Simulation summary

When HfO2 (Pbcn, SG 60) with lanthanum at 12.5% of cation sites, charge neutrality being kept by oxygen vacancies at 3.12% of oxygen sites (no applied stress, one SQS realization with cell contents Hf28La4O62) is calculated with r2SCAN+rVV10 (remark: not checked against measurements), the shortest edge of the pseudocubic cell is 5.081 Å, the middle edge of the pseudocubic cell is 5.172 Å and the longest edge of the pseudocubic cell is 5.426 Å.

We ran PBEsol on HfO2 with the antipolar Pbca structure (on a (001) polar-phase template at +2% epitaxial strain, each phase in its own minimum-energy orientation) (remark: not checked against measurements) and found that its shortest edge of the pseudocubic cell is 4.914 Å, its middle edge of the pseudocubic cell is 5.118 Å and its longest edge of the pseudocubic cell is 5.333 Å.

We ran r2SCAN+rVV10 on tetragonal (P42/nmc) Hf0.5Zr0.5O2 with Ga on 12.5% of the cation sites and compensating vacancies on 3.12% of the O sites (clamped to the polar phase's (111) plane at 0% biaxial strain, in its own lowest orientation, one quasi-random Hf14Zr14Ga4O62 cell) (remark: not checked against measurements; the tetragonal cell is distorted, and is tetragonal only on average) and found that its shortest edge of the pseudocubic cell is 5.040 Å, its middle edge of the pseudocubic cell is 5.070 Å and its longest edge of the pseudocubic cell is 5.182 Å.

We ran r2SCAN+rVV10 on monoclinic (P21/c) Hf0.5Zr0.5O2 with Ce on 12.5% of the cation sites (clamped to the polar phase's (001) plane at -2% biaxial strain, in its own lowest orientation, one quasi-random Hf14Zr14Ce4O64 cell) (remark: not checked against measurements; the monoclinic phase is strongly distorted) and found that its shortest edge of the pseudocubic cell is 4.991 Å, its middle edge of the pseudocubic cell is 5.183 Å and its longest edge of the pseudocubic cell is 5.448 Å.

When monoclinic (P21/c) Hf0.5Zr0.5O2 with Y on 6.25% of the cation sites and compensating vacancies on 1.56% of the O sites (clamped to the polar phase's (001) plane at 0% biaxial strain, in its own lowest orientation, one quasi-random Hf15Zr15Y2O63 cell) is calculated with r2SCAN+rVV10 (remark: not checked against measurements), the shortest edge of the pseudocubic cell is 5.055 Å, the middle edge of the pseudocubic cell is 5.262 Å and the longest edge of the pseudocubic cell is 5.295 Å.

We ran PBEsol on t-phase (P42/nmc) Hf0.5Zr0.5O2 with La and Si dopants on 12.5% and 6.25% of the cation sites and compensating vacancies on 3.12% of the O sublattice (no applied stress, one SQS realization with cell contents Hf13Zr13La4Si2O62) (remark: not checked against measurements; the tetragonal cell is distorted, and is tetragonal only on average) and found that its shortest edge of the pseudocubic cell is 5.128 Å, its middle edge of the pseudocubic cell is 5.175 Å and its longest edge of the pseudocubic cell is 5.182 Å.

When antipolar orthorhombic (Pbca) HfO2 with Gd on 3.12% of the cation sites, Sc on 3.12% of the cation sites and compensating vacancies on 1.56% of the O sites (stress-free, one quasi-random Hf30GdScO63 cell) is calculated with LDA (remark: not checked against measurements), the shortest edge of the pseudocubic cell is 4.968 Å, the middle edge of the pseudocubic cell is 5.014 Å and the longest edge of the pseudocubic cell is 5.184 Å.

We ran PBEsol on t-phase ZrO2 (P42/nmc) with 12.5% La (cation-site basis) and 3.12% compensating O vacancies (O-site basis) (epitaxial constraint: polar phase (111), biaxial strain -2%, orientation of lowest energy for this phase, 1 SQS, Zr28La4O62) (remark: not checked against measurements; the tetragonal cell is distorted, and is tetragonal only on average) and found that its shortest edge of the pseudocubic cell is 5.124 Å, its middle edge of the pseudocubic cell is 5.138 Å and its longest edge of the pseudocubic cell is 5.215 Å.

We ran LDA on monoclinic (P21/c) HfO2 with Y on 6.25% of the cation sites and Nb on 6.25% of the cation sites (clamped to the polar phase's (001) plane at +2% biaxial strain, in its own lowest orientation, one quasi-random Hf28Y2Nb2O64 cell) (remark: not checked against measurements) and found that its shortest edge of the pseudocubic cell is 5.081 Å, its middle edge of the pseudocubic cell is 5.089 Å and its longest edge of the pseudocubic cell is 5.293 Å.

When monoclinic (P21/c) Hf0.5Zr0.5O2 with Co on 9.38% of the cation sites and compensating vacancies on 4.69% of the O sites (stress-free, one quasi-random Zr15Hf14Co3O61 cell) is calculated with r2SCAN+rVV10 (remark: not checked against measurements), the shortest edge of the pseudocubic cell is 5.126 Å, the middle edge of the pseudocubic cell is 5.140 Å and the longest edge of the pseudocubic cell is 5.289 Å.

When monoclinic ZrO2, space group P21/c, with Ge substituted on 12.5% of the cation sublattice (no applied stress, one SQS realization with cell contents Zr28Ge4O64) is calculated with PBEsol (remark: not checked against measurements), the shortest edge of the pseudocubic cell is 5.096 Å, the middle edge of the pseudocubic cell is 5.126 Å and the longest edge of the pseudocubic cell is 5.342 Å.

When P21/c-phase ZrO2 doped with yttrium (6.25% of cations), with oxygen vacancies on 1.56% of oxygen sites for charge compensation and on another 3.12% without compensation (no applied stress, one SQS realization with cell contents Zr30Y2O61) is calculated with r2SCAN+rVV10 (remark: not checked against measurements), the shortest edge of the pseudocubic cell is 5.165 Å, the middle edge of the pseudocubic cell is 5.224 Å and the longest edge of the pseudocubic cell is 5.310 Å.